DFT results

ordered Cd0.75Hg0.25Te (space group Amm2), point defect Ag_Hg, 1 in every 4 substituted; LDA (remark: doubtful: it includes the strain energy of another functional's geometry); substitution energy 0.61 eV
GaAuSe2 (space group I-42m), (101) face, t_film = 5.1 Å; HSE06; surface energy 0.25 J m⁻²
La2ScTiO6 (space group P21/c), (010) surface, 5.7 Å film; HSE06; ⟨d_NN⟩ 2.036 Å; slab thickness between the outermost nuclei 4.762 Å; minimum nearest-neighbour distance 1.854 Å
AlPtLi2 (space group F-43m); r2SCAN; theoretical E_g 0.00 eV
Sr2Ga2Al (space group C2/m), (010) surface, 9.2 Å film; SOGGA (remark: doubtful: it includes the strain energy of another functional's geometry); surface energy 0.89 J m⁻²
Ta4Sr5O15 (space group P-3m1); PBEsol; volume per atom 13.2 Å³ per atom
RhNb5Ta2 (space group I4/mmm), neutral point defect Rh_Nb (next to 2 Nb, 2 Rh and 4 Ta), 32 atoms/cell; r2SCAN; D(E) averaged from about 0.4 eV below to about 0.4 eV above E_F 0.797 states/eV per atom
Pd2HfSi2 (space group I4/mmm), (100) face, t_film = 3.9 Å; r2SCAN; D(E) averaged from about 0.2 eV below to about 0.2 eV above E_F 0.402 states/eV per atom
Cu2Au3Zr3 (space group P-62m), (10-10) face, t_film = 17.8 Å; r2SCAN; work function φ 4.43 eV
CuNiTe (space group P4/nmm); PBEsol; heat of formation -0.09 eV/atom
CuAsO4 (space group I41md), (110) face, t_film = 9.0 Å; optB88-vdW; ionization energy 7.86 eV
CdK2AsH (space group P21/m), neutral point defect Cd_i, 30-atom host supercell, chemical potentials taken from the elemental phases; MACE-MPA-0 (machine-learned potential); defect formation enthalpy ΔH_f 1.45 eV
HfGe (space group Fm-3m); PBEsol; D(E) averaged from about 0.4 eV below to about 0.4 eV above E_F 0.264 states/eV per atom
Fe4CoPdNi2 (space group I4mm), (100) surface, 5.4 Å film; r2SCAN; work function φ 4.64 eV
Be2H3BO5 (space group P1), atomically thin sheet, 2 monolayers; rVV10; cleavage energy E_cl 2.78 J m⁻²
Ag2Pd6Ge (space group P-62m), neutral point defect Ag_Pd (13-fold site), 27 atoms/cell; r2SCAN; average outward relaxation of the first-neighbor shell around the defect 0.007 Å; maximum host-atom displacement Δr_max 0.141 Å
Ga2Ni8Sb (space group C2/m); PET-OMat-S (machine-learned potential); heat of formation -0.21 eV/atom
Hg3CdS2Te2 (space group Amm2), neutral point defect Va_Hg (site 2 of 2), 32-atom host supercell, chemical potentials taken from the elemental phases; LDA (remark: doubtful: it includes the strain energy of another functional's geometry); defect formation enthalpy ΔH_f 1.78 eV
WN (space group Pm-3m), (110) surface, 12.5 Å film; r2SCAN+SOC; D(E) averaged from about 0.2 eV below to about 0.2 eV above E_F 0.417 states/eV per atom
Cu2Sb-type MnAlGe (space group P4/nmm), Co substituting for Al, 25% Co; r2SCAN; D(E) averaged from about 0.4 eV below to about 0.4 eV above E_F 0.427 states/eV per atom; spin polarization P close to the Fermi level 3.35 %; M_tot per cell 10.96 μB; largest single-site spin moment (m_max) 2.557 μB
Ba4P2S (space group I41/amd), point defect Se_P, 1 in every 8 substituted; MS-B86bl (remark: doubtful: it includes the strain energy of another functional's geometry); substitution energy -1.08 eV
L10 FeNi, vanadium substituting for Fe, 1 in every 16 substituted; r2SCAN (remark: doubtful); D(E) averaged from about 0.4 eV below to about 0.4 eV above E_F 0.601 states/eV per atom; spin polarization P close to the Fermi level -50.28 %; M_tot per cell 50.81 μB; largest single-site spin moment (m_max) 2.986 μB
GaTiF6 (space group R-3), neutral point defect Va_Ti, 32-atom host supercell, chemical potentials taken from the elemental phases; PET-OMat-S (machine-learned potential); defect formation enthalpy ΔH_f 5.57 eV
Pb4MgS5 (space group Immm); GW (G₀W₀@r2SCAN); theoretical largest spacing between adjacent energy levels near the Fermi level 0.934 eV; theoretical E_gap (HOMO-LUMO) 0.934 eV
Cu3S2Cl2 (space group I213); PBEsol; volume per atom 20.1 Å³ per atom
Ni8LaCa3 (space group R3m); HSE06; D(E) averaged from about 0.4 eV below to about 0.4 eV above E_F 0.478 states/eV per atom
CsIBr2 (space group R-3m), (10-10) surface, 7.4 Å film; LDA; ionization energy 6.07 eV
Ti4MoRu3 (space group P4/mmm); r2SCAN; D(E) averaged from about 0.4 eV below to about 0.4 eV above E_F 0.544 states/eV per atom
Pd5Fe3 (space group P4/mmm), (110) face, t_film = 3.8 Å; PBEsol; work function φ 4.88 eV
Be2SnSiSb2As2 (space group P1); r2SCAN; hole eff. mass (directional harmonic avg.) 0.171 m_e; isotropic shear modulus μ (Hill approximation) 44.86 GPa; E_Hill 109.4 GPa; mixing energy relative to Be2SnSiAs4 and Be2SnSiSb4 in the I-4 structure 19.35 meV/atom; ν (Hill average) 0.219; polycrystalline longitudinal elastic wave velocity v_l 5.017 km s⁻¹
SrZn2F6 (space group P-31m); PBEsol; isotropic shear modulus μ (Hill approximation) 25.76 GPa; E_Hill 69.12 GPa; c11 113.1 GPa; c12 63.85 GPa; c13 57.00 GPa
SnSrNa2I6 (space group R3); r2SCAN; length of lattice vector a 8.075 Å; cell length c 22.06 Å